crystal & system & functional & remark & interatomic distance between bonded Cl and Si atoms [Å] & vertical offset Δz from the highest non-H atom of the pre-adsorption surface [Å] \\
\hline
bare TiN(100) & Cl atom (in Cl3Si; bonded to Si) of the adsorbed product of the step SiCl3* → SiCl2* + Cl* (earlier: Si2Cl6 dissociates at its bond to SiCl3; SiCl3 = trichlorosilyl), coverage 0.86 per nm² & r²SCAN+rVV10 & the program warned about the relaxation's electronic state; the product may have lower forms & 2.07 & 4.3 \\